Simulation summary

According to DFT-PBEsol, the (100) surface of Na2PtSe2 (Cmc21) (5.6 Å film) has a calculated band gap of 0.00 eV.
According to DFT-HSE06, the (010) surface of La3Pt3Ge (P-1) (10.9 Å film) has a calculated band gap of 0.00 eV.
At the DFT-r2SCAN level, a Ru-for-Rh substitution in CoRhLa6 (R-3, no. 148) (site fraction 1/4) shows a cell parameter a of 6.862 Å, a lattice parameter c of 19.91 Å, an avg. dopant–NN distance (6 neighbors) of 2.825 Å and a relative change in mean atomic volume of -0.189 %.
At the DFT (LDA) level, neutral Se on the Te site (site 2 of 4) in Hf4SSe3Te4 (Pm, no. 6) (pure-element reservoirs, 24-atom supercell) (remark: doubtful: it includes the strain energy of another functional's geometry) shows a ΔEf of -0.75 eV.
At the DFT-r2SCAN level, a P-for-C substitution (next to 3 Ta and 3 Ti) in AlTaTi2C2 (P-3m1, no. 164) (site fraction 1/16) (remark: doubtful) shows an energy of substitution of 1.97 eV.
According to DFT-PBEsol, BiSnCs (P63mc, no. 186) has a V/N of 42.2 Å3/atom.
At the DFT-HSE06 level, the (100) AlGaHf surface (P4/nmm, no. 129) (thickness t = 9.6 Å) shows a calculated band gap of 0.00 eV.
At the DFT-r2SCAN level, In2Ti5 (C2/m, no. 12) shows a cell parameter a of 9.828 Å, a b-axis length of 3.901 Å and a lattice parameter c of 6.675 Å.